PBEsol ΔSCF on r²SCAN+rVV10 geometries gives a C atom (in CH5InN; bonded to 3 H and In) of the adsorbed product of the step O-InMe2* + NH3 → O-InMe(NH2)* + CH4 (earlier: InMe3 binds at O-H and loses Me as CH4) on (101) face of alpha-cristobalite SiO₂ carrying 4.9 hydroxyls per square nanometre as single silanols (surface coverage 0.61 nm⁻²) (remark: not checked against measurements; the product may have lower forms) a C 1s core-level shift relative to C bonded to 3 H and In in gas-phase InMe3 of 0.72 eV.

HSE06 ΔSCF on r²SCAN+rVV10 geometries predicts that a C atom (in C8H21N2Sn; bonded to 3 C and Sn) of the adsorbed product of the step O-H* + Sn(tBu)(NMe2)3 → O-Sn(tBu)(NMe2)2* + HNMe2 on (0001) face of wurtzite-structure ZnO after hydroxylation, carrying 5.6 OH bridges per nm² (surface coverage 0.92 nm⁻²) (remark: not checked against measurements; the slab has an unscreened polarization field; the product may have lower forms) has a core-level C 1s binding-energy shift (relative to C bonded to 3 C and Sn in gaseous Sn(tBu)(NMe2)3) of -2.15 eV.

PBEsol ΔSCF on r²SCAN geometries gives a Ti-for-Hf substitution complexed with a C-for-O substitution in monoclinic HfO₂ [P2₁/c] (charge -2, on the O site with 4 Hf at 2.14 to 2.25 Å, atom: C with 1 Ti at 1.91 Å and 3 Hf at 2.17 to 2.21 Å, part of the defect) (remark: such values missed their lab check) a C 1s core-level shift with respect to the carbon interstitial in the +4 charge state of -11.17 eV.

RPBE ΔSCF on r²SCAN+rVV10 geometries gives a C atom (in CH3In; bonded to 3 H and In) of reacted InMe3 (split into CH3In (on Pd) and 2 × CH3 (on Pd)) on adsorbate-free Pd(111) (surface coverage 0.95 nm⁻²) (remark: not checked against measurements; other products may be lower; a charge-transfer final state, so the main line may lie higher) a ΔBE(C 1s) vs. C bonded to 3 H and In in InMe3(g) (adsorbate-free surface work function added) of -0.60 eV.

PBEsol ΔSCF on r²SCAN+rVV10 geometries gives a C atom (bonded to 2 H and C, and to Ga of the surface) of intact adsorbed C2H4 on bare GaN(10-10) (coverage 1.01 per nm²) (remark: not checked against measurements) a C 1s core-electron binding energy shift (ΔCEBE) relative to C bound to 2 H and C in an isolated C₂H₄ molecule of -2.29 eV.

r²SCAN ΔSCF predicts that a Ga-for-Si substitution complexed with a Cl-for-C substitution in 4H-SiC (4H polytype, charge +2, on the C site with 4 Si at 1.89 Å and the Si site with 4 C at 1.89 to 1.90 Å, atom: C with 3 Si at 1.85 to 1.87 Å and 1 Ga at 1.93 Å, 1.9 Å from the defect) (remark: such values missed their lab check) has a C 1s XPS chemical shift vs. the equivalent site in the defect-free crystal of 0.39 eV, a C 1s binding energy minus its site-averaged value in the defect-free lattice of 0.41 eV, an initial-state component of the carbon 1s XPS chemical shift, referenced to the same crystallographic site in the defect-free host of 0.46 eV and a final-state term of the C 1s CLS (referenced to the equivalent site in the defect-free bulk) of -0.07 eV.

PBEsol ΔSCF on r²SCAN+rVV10 geometries gives a C atom (in C3H9Si; bonded to 3 H and Si; one of 3 alike) of the adsorbed product of the step SiMe3(NMe2) → SiMe3* + NMe2* on clean InAs(110) (surface coverage 0.64 nm⁻²) (remark: not checked against measurements; the product may have lower forms) a C 1s CLS (reference: C bonded to 3 H and 1 Si in gaseous TMSDMA) of -0.96 eV.

r²SCAN ΔSCF on r²SCAN+rVV10 geometries gives a C atom (in a molecule with no bond to the surface; bonded to O and Ru; one of 3 alike) of intact adsorbed tricarbonyl(2,3-dimethylbutadiene)ruthenium on hydroxylated α-Al₂O₃(0001) termination with 15.3 μ-OH/nm² (surface coverage 0.73 nm⁻²) (remark: not checked against measurements) a core-level C 1s binding-energy shift (relative to C bonded to O and Ru in gaseous Ru(dmbd)(CO)3) of -1.25 eV, an initial-state part of the C 1s shift (relative to C bonded to O and Ru in gaseous Ru(dmbd)(CO)3) of -0.60 eV and a final-state (screening) part of the C 1s shift (relative to C bonded to O and Ru in gaseous Ru(dmbd)(CO)3) of -0.65 eV.